DFT results

Q: What does r2SCAN give for the asymmetric 21.8° tilt grain boundary about [0001], (5 -8 3 0)/(1 -1 0 0) in hcp Ru?
A: The maximum interstitial hole radius, hole centre to nearest atom centre is 2.08 angstrom.